Calculated properties

compound	system	functional	net Bader charge on C in the ground state [e]
α-quartz silicon dioxide	nearest-neighbor C_Si–Na_i pair, charge +1, atom: C with 4 O at 1.36 to 1.43 Å, part of the defect	r²SCAN	2.31